Crystal & Space group & System & Method & Remark & Result \\
\hline
β-Si3N4(0001) surface terminated with 6.0 OH and 6.0 NH per nm² & - & band of the antisymmetric C-H stretch of CH3 bonded to N (the lower in wavenumber of 2 such; 9 modes per cell) at the reacting site after the step O-H* + Hf(NMe2)4 → O-Hf(NMe2)3* + HNMe2, lateral cell size 1.5 nm² & PBEsol & such values missed their lab check in r2SCAN+rVV10; the product may have lower forms & harmonic wavenumber (intensity-weighted mean) 2936 cm-1 \\
tungstenite (WS2) & P63/mmc & W vacancy defect neighboring H at an interstitial site, 2H polytype, at the measured lattice, charge 0, Cs symmetry, local vibrational mode: the 3rd highest of 3, a bend or wag of H across its bond to S & RPBE & - & harmonic wavenumber 634 cm-1 \\
zinc-blende GaP & F-43m & Mg on Ga's site next to interstitial H, charge 0, Cs symmetry, local vibrational mode: the 6th highest of 6, mostly of atoms other than the defect's H and Mg & r2SCAN & the cell may be too small; may lie within the host's longitudinal optical band & harmonic wavenumber 403 cm-1 \\
OH-terminated α-cristobalite SiO2(101) with 4.9 single Si-OH groups per nm² & - & band of the Si-O stretch of OH bonded to Si (mixed with the bend of OH bonded to Si; motion of the slab's own bonds; 5 modes per cell) at the reacting site before the step O-H* + Hf(MeCp)2Me(OMe) → O-Hf(MeCp)2(OMe)* + CH4, lateral cell size 1.6 nm² & r2SCAN+rVV10 & such values missed their lab check in r2SCAN+rVV10 & harmonic wavenumber (intensity-weighted mean) 915 cm-1; harmonic wavenumber with D in place of H 873 cm-1 \\
alpha-quartz GeO2 & - & N replacing O neighboring P replacing Ge, charge 0, C1 symmetry, local vibrational mode: the 4th highest of 7, in a phonon gap & r2SCAN & its lab check passed, but had no case like this & harmonic wavenumber 669 cm-1; harmonic wavenumber (¹⁵N in place of ¹⁴N at the defect's N) 668 cm-1 \\
Mo(110)-(2×1)-O with O in threefold hollows at half-monolayer coverage & - & band of the rock of NH2 bonded to Mo and N (mixed with the twist of NH2 bonded to Mo and N; bend of NH bonded to two Mo and N; one mode per cell) at the reacting site after the step N2H4 → NHNH2* + H* (N2H4 dissociates at a bond to H), lateral cell size 1.1 nm² & PBEsol & such values missed their lab check in r2SCAN+rVV10; the product may have lower forms & harmonic wavenumber 619 cm-1 \\
ZnO (zinc oxide) & - & N replacing O neighboring a Zn vacancy defect, charge -2, Cs symmetry, local vibrational mode: the highest of 3 & HSE06 at r2SCAN's lattice & its lab check passed, but had no case like this & harmonic wavenumber 664 cm-1 \\
2H-MoS2 & P63/mmc & vacancy of Mo next to interstitial H, 2H polytype, at the measured lattice, charge -3, Cs symmetry, local vibrational mode: the 2nd highest of 3, a bend or wag of H across its bond to S & r2SCAN & the structure may be metastable in r2SCAN & harmonic wavenumber 687 cm-1; harmonic wavenumber (D in place of the defect's H) 498 cm-1; harmonic wavenumber (³⁴S in place of ³²S at an S 1.35 Å from the defect's H) 686 cm-1 \\
pristine Ir(111) slab & - & band of the antisymmetric C-H stretch of CH3 bonded to C (4 modes per cell) at the reacting site before the step ZnEt* → Zn* + Et* (earlier: ZnEt2 dissociates at its bond to Et), lateral cell size 1.0 nm² & rev-vdW-DF2 & such values missed their lab check in r2SCAN+rVV10 & harmonic wavenumber (intensity-weighted mean) 2951 cm-1 \\
AlN (aluminum nitride) & - & Hf replacing Al neighboring a N interstitial, charge 0, Cs symmetry, local vibrational mode: the only one & PBEsol at r2SCAN's lattice & - & harmonic wavenumber 1098 cm-1 \\
bixbyite In2O3 & - & Mo replacing In neighboring N replacing O, charge +1, C1 symmetry, local vibrational mode: the 2nd highest of 2, in a phonon gap & RPBE at r2SCAN's lattice & its lab check passed, but had no case like this; may lie within the host's longitudinal optical band & harmonic wavenumber 272 cm-1 \\
otherwise clean Si(001)-(2×1) surface & - & band of the bend of CH bonded to three Si (2 modes per cell) at the reacting site before the step Cl* + H* → HCl(g) (at the two atoms of one dimer (Si-Cl and C-H)), lateral cell size 2.4 nm² & PBEsol & - & harmonic wavenumber (intensity-weighted mean) 912 cm-1 \\